Calculated properties

AlCl₃* → AlCl₂* + Cl* on W(110)
functional: RPBE//rev-vdW-DF2
remark: this method puts whole depositions too far uphill; a pose with a barely broken bond is lower
reaction energy for separately adsorbed reactants and products: -0.01 eV

clean (111) facet of Cu, reaction tBuCOOH → O2CtBu* + H* (by O-H scission; tBuCOOH = pivalic acid), 0.88 nm² cell
functional: rev-vdW-DF2//r2SCAN+rVV10
remark: not checked against measurements
reaction energy before product desorption, relative to the separated reactants: -0.85 eV

H-covered Si(001)-2×1, with one Ga atom in the nearest like top site that isn't bonded to the site, reaction H* + H* → H2(g) (recombinative desorption) at neighbouring atoms of two dimers in one row (Si-H and Si-H), no H on Ga, 2.36 nm² cell
functional: r2SCAN+rVV10
remark: not checked against measurements
reaction energy including product desorption: 2.30 eV
energy change of reaction up to the adsorbed products: 2.26 eV
desorption energy E_des (gaseous product): 0.04 eV

reaction (MeCp)* → cyclo[C(CH2)CHCHCHCH]* + H* on Pt(111)
functional: rev-vdW-DF2
remark: not checked against measurements
reaction energy for separately adsorbed reactants and products: -0.33 eV

AlH₃F* + TiF₃* -> TiHF₃* + AlH₂F* on γ-TiAl(110) with Al termination
functional: r2SCAN+rVV10//rev-vdW-DF2
remark: this method puts whole depositions too far uphill; a bond is so stretched that an adsorbate may be little more than its pieces; the energy of spin polarization is rev-vdW-DF2's; the slab's lower magnetic state isn't used
reaction energy for separately adsorbed reactants and products: -0.30 eV

CHCHCC* dissociation into C₂H₂* and C2* on Mo(321)
functional: RPBE//rev-vdW-DF2
remark: not checked against measurements
reaction energy for separately adsorbed reactants and products: -0.61 eV

the reaction Al(CH3)3Cl* + Ti(CH3)Cl2* → Ti(CH3)2Cl2* + Al(CH3)2Cl* on Al-terminated Al3Ti(110)
functional: rev-vdW-DF2
remark: this method puts whole depositions too far uphill; an adsorbate has partly split
reaction energy for separately adsorbed reactants and products: -0.61 eV

reaction Rh(chd)* → Rh(cyclo[CH2CHCHCHCHCH])* + H* on Rh(111), chd: 1,3-cyclohexadiene
functional: r2SCAN+rVV10//rev-vdW-DF2
remark: this method puts whole depositions too far uphill; the slab's lower magnetic state isn't used
reaction energy for separately adsorbed reactants and products: -0.64 eV

SiH₂OCH(CH₂N(CH₃)₂)(CH₃)* → SiHOCH(CH₂N(CH₃)₂)(CH₃)* + H* on the Ni-terminated δ-Ni₂Si(100) surface (b < a < c)
functional: RPBE//rev-vdW-DF2
remark: not checked against measurements
reaction energy for separately adsorbed reactants and products: 0.27 eV

H-covered 4H-SiC(0001) with bilayer steps, reaction H* + H* → H2(g) (recombinative desorption) at two neighbouring atoms of a step's edge (C-H and C-H), 2.62 nm² cell
functional: rev-vdW-DF2//r2SCAN+rVV10
remark: not checked against measurements
reaction energy including product desorption: 4.21 eV

splitting of chemisorbed C₂H₄ into adsorbed CH₂CH and a hydrogen adatom on Si-terminated NiSi₂(111)
functional: RPBE//rev-vdW-DF2
remark: not checked against measurements
reaction energy for separately adsorbed reactants and products: 0.35 eV

amorphous Al₂O₃ film surface with an areal OH density of 7.2/nm², reaction [C2H3O2]* + MoCl5 → Cl* + [C2H3O2]MoCl4* at a full inhibitor layer of acetic acid (bound by AcOH + OH* → C2H3O2* + H2O; 5.4 per nm²), 1.11 nm² cell
functional: optB88-vdW//r2SCAN+rVV10
remark: not checked against measurements; one patch of a glass that a learned potential made; other bonds change too; the reference layer relaxed to a lower form; the slab has a lower form
reaction energy before product desorption, relative to the separated reactants: -0.25 eV

amorphous Si3N4 with 4.3 NH2 and 4.3 NH per nm², carrying the product of N-H* + Ru(C6H6)(chd) → N-Ru(C6H6)(chd·H)*, reaction Ru(C6H6)(chd·H)* + H2 → RuH(C6H6)(chd·H)* + H* (with that H on an atom that held the fragment), 1.16 nm² cell
functional: optB88-vdW//r2SCAN+rVV10
remark: not checked against measurements; its edge-sharing tetrahedra may be unusually reactive; one patch of a glass that a learned potential made; the precursor's own reaction is doubtful; the slab has a lower form
reaction energy before product desorption, relative to the separated reactants: -0.38 eV

the reaction Al(C2H5)(Cp)* → Al(Cp)* + C2H5* on Al/Rh-terminated RhAl(110)
functional: optB88-vdW//rev-vdW-DF2
remark: this method puts whole depositions too far uphill
reaction energy for separately adsorbed reactants and products: 0.13 eV

the reaction MoO(NH3)Cl2* → MoO(NH3)Cl* + Cl* on Mo/N-terminated β-Mo2N(001)
functional: r2SCAN+rVV10//rev-vdW-DF2
remark: this method puts whole depositions too far uphill
reaction energy for separately adsorbed reactants and products: -0.38 eV

reaction cyclo[CH(SiH)CHCHCHCH]* → (Cp)* + SiH* on Si-terminated CoSi₂(111)
functional: RPBE//rev-vdW-DF2
remark: not checked against measurements
reaction energy for separately adsorbed reactants and products: 0.05 eV

the reaction Ru(cod)(CO)* → Ru(CO)* + cod* on Ru(0001), cod: 1,5-cyclooctadiene
functional: r2SCAN+rVV10//rev-vdW-DF2
remark: this method puts whole depositions too far uphill
reaction energy for separately adsorbed reactants and products: 0.05 eV

surface reaction cyclo[C(CH₃)CH₂CH₂CH₂CH](ads) → cyclo[C(CH₃)CH₂CH₂CHCH](ads) + H(ads) on Al₃Sc(111) with mixed Al/Sc termination
functional: RPBE//rev-vdW-DF2
remark: not checked against measurements
reaction energy for separately adsorbed reactants and products: 0.22 eV

reaction TiCpCl3* → TiCpCl2* + Cl* on Si-terminated C49-TiSi2(021) (axes a < c < b)
functional: rev-vdW-DF2
remark: this method puts whole depositions too far uphill; the surface itself rearranges
reaction energy for separately adsorbed reactants and products: -1.94 eV

methylated amorphous SiO₂ with 2.8 × 10¹⁴ Si-CH₃/cm² and 1.4 × 10¹⁴ OH/cm² (SiOCH model), reaction Ru(cymene)(chd) → Ru(cymene)* + chd (Ru(cymene)(chd) = (1,3-cyclohexadiene)(p-cymene)ruthenium), 1.45 nm² cell
functional: ωB97M-V//r2SCAN+rVV10
remark: not checked against measurements; one patch of a glass that a learned potential made; the slab may have a lower form
E(separated products) − E(separated reactants): 2.71 eV

amorphous HfO₂ film surface with an areal OH density of 6.7/nm², reaction [C4H9S]* + Hf(OtBu)4 → OtBu* + [C4H9S]Hf(OtBu)3 (Hf(OtBu)4 = tetrakis(tert-butoxo)hafnium) at a full inhibitor layer of butanethiol (bound by BuSH + OH* → C4H9S* + H2O; 3.3 per nm²), less one molecule per cell,, 1.19 nm² cell
functional: r2SCAN+rVV10
remark: not checked against measurements; in the adsorbed product the ligand only bridges to the surface; one patch of a glass that a learned potential made
reaction energy before product desorption, relative to the separated reactants: -0.06 eV

dissociation of Ta(NH₂)F₅* into Ta(NH)F₅* and H* on N-terminated ε-TaN(10-11)
functional: rev-vdW-DF2
remark: this method puts whole depositions too far uphill; a bond is so stretched that an adsorbate may be little more than its pieces
reaction energy for separately adsorbed reactants and products: -1.28 eV

clean TiN(100) surface, reaction [C2H3O2]* + WCl5 → Cl* + [C2H3O2]WCl4* at a full inhibitor layer of acetic acid (bound by AcOH → C2H3O2* + ½ H2; 5.6 per nm²), 1.78 nm² cell
functional: optB88-vdW//r2SCAN+rVV10
remark: not checked against measurements; in the adsorbed product the ligand only bridges to the surface
reaction energy before product desorption, relative to the separated reactants: -0.71 eV

otherwise hydrogen-covered silicon (110) surface, reaction Ge2H6(g) → GeH3* + GeH3* (dissociative adsorption; GeH3 goes to the Si atom and GeH3 to the Ge atom) at two bonded surface atoms (bare Si and bare Ge), 1.25 nm² cell
functional: HSE06-D3(BJ)//r2SCAN+rVV10 with a CCSD(T) cluster correction
remark: not checked against measurements; other bonds change too; the product isn't quite the equation's
overall reaction energy, from the separated reactants to the product: -0.99 eV

otherwise chlorine-terminated Si(001) 2x1 surface with rebonded SB-type steps, reaction Cl* + H* → HCl(g) (recombinative desorption) at two neighbouring rebonded atoms at a step's foot (Si-Cl and Si-H), 4.73 nm² cell
functional: HSE06-D3(BJ)//r2SCAN+rVV10
remark: not checked against measurements
reaction energy including product desorption: 3.13 eV
energy change of reaction up to the adsorbed products: 2.85 eV
desorption energy E_des (gaseous product): 0.28 eV

EtCp(ads) + O(ads) → cyclo[C(CHCH₃)CHCHCHCH](ads) + OH(ads) on Ir(111)
functional: optB88-vdW//rev-vdW-DF2
remark: not checked against measurements
reaction energy for separately adsorbed reactants and products: -0.25 eV

H-covered Si(001)-2×1, with one As atom in the nearest like top site that isn't bonded to the site, reaction H* + H* → H2(g) (recombinative desorption) at the two atoms of one dimer (Si-H and Si-H), no H on As, 2.36 nm² cell
functional: rev-vdW-DF2//r2SCAN+rVV10
remark: not checked against measurements
reaction energy including product desorption: 1.96 eV
energy change of reaction up to the adsorbed products: 1.90 eV
desorption energy E_des (gaseous product): 0.06 eV

CH₃NH* → CH₃N* + H* on Co(0001)
functional: RPBE//rev-vdW-DF2
remark: not checked against measurements
reaction energy for separately adsorbed reactants and products: -0.52 eV

the reaction Ru(PF3)2* → Ru(PF3)* + PF3* on Ru/Si-terminated CsCl-type RuSi(110)
functional: optB88-vdW//rev-vdW-DF2
remark: this method puts whole depositions too far uphill
reaction energy for separately adsorbed reactants and products: 0.34 eV

decomposition of MoOCl₃* into MoOCl₂* and Cl* over the Mo/Si-terminated (110) facet of MoSi₂ in its tetragonal phase
functional: RPBE//rev-vdW-DF2
remark: this method puts whole depositions too far uphill
reaction energy for separately adsorbed reactants and products: 0.16 eV

the reaction NH2* → NH* + H* on Si-terminated Mo3Si(110)
functional: optB88-vdW//rev-vdW-DF2
remark: not checked against measurements
reaction energy for separately adsorbed reactants and products: 0.44 eV

CH₂(a) → CH(a) + H(a) on HfN(100)-Hf/N
functional: optB88-vdW//rev-vdW-DF2
remark: not checked against measurements; the program warned about an electronic state
reaction energy for separately adsorbed reactants and products: 0.70 eV